Calculated properties

Ca11Pt2Ge17O48 (space group P1) by HSE → theoretical energy gap 3.68 eV
triclinic CdO₁₂Pd₂Sm₄Zn (space group P-1) by DD-r²SCANH (remark: 4f levels left out) → theoretical energy gap 2.89 eV
tetragonal BeGeP₂ (space group I-42d) by G0W0 with spin-orbit coupling → theoretical energy gap 1.78 eV
orthorhombic BrClHg (space group Pnma) by r²SCAN+rVV10 → theoretical energy gap 2.70 eV
monoclinic Al₅Ga₃O₁₂ (space group Cm) by HSE → theoretical energy gap 5.40 eV
tetragonal Mg₃Sc₈Se₁₆Zn (space group P-4m2) by an optimally tuned hybrid with spin-orbit coupling → theoretical energy gap 2.09 eV
rhombohedral Br₆NaRb₃Ru (space group R-3c) by HSE → theoretical energy gap 3.18 eV
monoclinic CdLi₂SeSiTe₃ (space group Cm) by HSE06+D3 → theoretical energy gap 2.17 eV
monoclinic Cu₂HfO₃ (space group Cm) by HSE → theoretical energy gap 3.11 eV
cubic Cd₃GeNi₂ (space group Fd-3m) by r²SCAN → theoretical energy gap 0.00 eV
hexagonal AsB₄Ca₁₂O₁₂Sb₃ (space group P6₃/mmc) by HSE → theoretical energy gap 2.94 eV
tetragonal K₂NbO₆Ta (space group P4mm) by HSE → theoretical energy gap 2.96 eV [measured: KTa0.5Nb0.5O3 (alloy): band gap 3.6 eV]
monoclinic H₂K₂N (space group C2) by r²SCAN+rVV10 → theoretical energy gap 0.00 eV
trigonal CdO₂Tl₂ (space group P-3m1) by r²SCAN → theoretical energy gap 0.83 eV
tetragonal Br₂Gd₃KO₄ (space group P4/mmm) by HSE → theoretical energy gap 2.78 eV
tetragonal Ni₂Pt (space group P4/mmm) by r²SCAN → theoretical energy gap 0.00 eV